Calculated properties

H interstitial near the nitrided SiO2/4H-SiC interface on the polar faces (3.5 Å inside amorphous SiO2 from interface 1 between nitrided SiO2 and the (0001) Si face of 4H-SiC, coordinated by 1 C (q = +1) or 1 Si (q = -1)) was studied in HSE06 (remark: one site in one model; its depth differs with its charge; this method missed its lab check), where its disproportionation energy U_eff for 2 D^q → D^(q+1) + D^(q−1), q = 0 equals -3.20 eV.
Within HSE06, an interstitial O2 molecule in amorphous InGaZnO4 (at a site beside a void where it rests at charge 0 as a triplet O2 molecule, with O bonded to no metal, and O bonded to Zn at 2.25 Å) (remark: a learned potential made the glass; not checked against measurements, and a related check on crystals missed; one site in one model) is found to have a defect correlation energy U_eff of 0.40 eV.
interstitial H near the Si0.75Ge0.25/Si(001) interface, with the Si0.75Ge0.25 pseudomorphic (depth 1.3 Å in Si0.75Ge0.25 (interface 1), 2-fold Si coordination for q = +1, 1-fold for q = -1) was studied in TASK (remark: one site in one model; its depth differs with its charge; the same calculation in HSE06 missed its lab check), where its disproportionation energy U_eff for 2 D^q → D^(q+1) + D^(q−1), q = 0 equals -0.22 eV.